Simulation summary

Q: What does r2SCAN+rVV10 give for Ru_3/m-WO3(001) (clean surface) (lowest flat-lying form)?
A: The r_min(Ru-Ru) within the cluster is 2.27 Å, the d_min to surface O is 1.97 Å, the cluster charge by Bader (QTAIM) partitioning is 1.56 e, the μ_spin(cluster), Hirshfeld is 5.6 Bohr magnetons and the cluster–support adhesion energy, E_adh (gas-phase cluster fixed in the adsorbed geometry as reference, positive for binding) is 5.57 eV.

Task: estimate the r2SCAN+rVV10 result for ruthenium cluster (n = 6) on a monolayer MoTe2 support (lowest flat-lying form) (remark: the flat form isn't level).
Answer: r_min(Ru-Ru) within the cluster 2.24 Å, d_min to surface Te 2.48 Å, cluster charge by Bader (QTAIM) partitioning -0.37 e, μ_spin(cluster), Hirshfeld 4.2 Bohr magnetons and cluster–support adhesion energy, E_adh (gas-phase cluster fixed in the adsorbed geometry as reference, positive for binding) 7.23 eV